Simulation summary

* PtPd6Ag2 (C2/m), (100) surface, 4.1 Å film: TM (remark: doubtful: it includes the strain energy of another functional's geometry) specific surface energy 1.98 J m-2
* CuAg3Br2Cl6 (#8): r2SCAN+D3(BJ) volume 24.1 Å3/atom
* Pd13Pt2Au18 (C2), far pair: GAM DOS within ~0.4 eV of EF 0.634 states/eV per atom
* BaCu2P2 (#67), point defect Te(P) (4-fold site), 1/12 substitution: r2SCAN+SOC (remark: doubtful: it includes the strain energy of another functional's geometry) substitution energy 0.37 eV
* (010)-oriented V2IrTe6 surface (#12), film thickness 7.9 Å: HSE theoretical bandgap energy 0.00 eV
* rock-salt SnSe (Fm-3m), Nb substituting for Sn, 1 in 16: MS1 theoretical highest occupied to lowest unoccupied eigenvalue gap 0.000 eV
* BS2 (P21/c), Ga substituting for B (site 1 of 2), 1 in 16: HSE06+D3(BJ) (remark: doubtful: the cell isn't fully relaxed) theoretical largest energy gap near the Fermi level 3.216 eV, theoretical highest occupied to lowest unoccupied eigenvalue gap 3.216 eV
* Ta2Co12AlGa (#139): r²SCAN DOS within ~0.4 eV of EF 0.823 states/eV per atom, spin polarization near the Fermi level -74.01 %, highest spin moment of any atom 1.775 Bohr magnetons
* Ga2MnWO8 (Cmmm), (010) surface, 10.0 Å film: HSE EA 6.25 eV
* (11-20)-oriented CoPdNi3 surface (#160), film thickness 6.3 Å: GGA-PBEsol DOS within ~0.2 eV of EF 1.445 states/eV per atom, spin polarization near the Fermi level -72.66 %, highest spin moment of any atom 1.940 Bohr magnetons
* Y3Fe2Co6Ni (#12), point defect V(Fe)[0], supercell of 36 atoms: r²SCAN DOS within ~0.4 eV of EF 0.800 states/eV per atom, spin polarization near the Fermi level -49.85 %, net magnetic moment of the simulation cell (spin only) 36.6 Bohr magnetons, highest spin moment of any atom 2.895 Bohr magnetons
* MnGaSn, film with its surfaces parallel to the (001) planes, t ≈ 12 Å, outermost Sn atoms replaced with In: LDA WF 4.51 eV